Computed values

Calculations on Vac_O in o-HfO2 (space group Pca21) (on the O site with 4 Hf neighbours at a mean 2.18 Å, net spin 0 μB at charge +2 and 1 μB at charge +1, in a metastable form at charge +1) with HSE06 (remark: such values missed their lab check) yield a photoluminescence linewidth at 0 K for recombination of a conduction-band electron with the defect in charge state +2 of 0.48 eV and an emission linewidth at 0 K for hole capture by the +1 charge state of 0.48 eV.